GeSi3O8 (P312)
functional: DFT (r2SCAN)
electron effective mass m*: 0.68 m0

NaAuO2 (P-1), on the lattice of NaMnO2
functional: DFT-PBE
electron effective mass m*: 0.68 m0

Sn3Se5S, isolated sheet
functional: DFT-PBE
electron effective mass m*: 0.34 m0

KSrCO3F (P-6m2), -1% biaxial strain in the (0001) plane
functional: DFT-PBEsol
electron effective mass m*: 0.59 m0

MoSSe (P63mc)
functional: TPSS
electron effective mass m*: 0.53 m0

MgZnGe2O6 (R3)
functional: DFT (LDA)
electron effective mass m*: 0.27 m0

Y3AlO6 (Cm)
functional: DFT-PBEsol
electron effective mass m*: 0.44 m0

K2TaNbO6 (P4mm), -1% biaxial strain in the (001) plane
functional: revPBE
remark: doubtful
electron effective mass m*: 0.43 m0